First-principles data

Crystal & Space group & Method & Theoretical minimum direct band gap [eV] \\
\hline
C$_{4}$F$_{6}$ & No. 166 & HSE06+D3 & 7.714 \\